Task: estimate the PET-OMat-S (machine-learned potential) result for AgAuCu3Al5 in Cm (-3% biaxial strain in the (100) plane).
Answer: mean atomic volume 15.0 Å^3/atom

Q: What does PBEsol give for ordered InP0.25As0.25Sb0.5 in No. 160?
A: The mean atomic volume is 30.6 Å^3/atom.

Task: estimate the PBEsol result for Pb2TiTaO6 in No. 123 (ε_[100] = -1%, uniaxial).
Answer: mean atomic volume 12.6 Å^3/atom

Task: estimate the PET-OMat-S+D3(BJ) (machine-learned potential) result for Li8HfO6 in No. 148.
Answer: mean atomic volume 8.6 Å^3/atom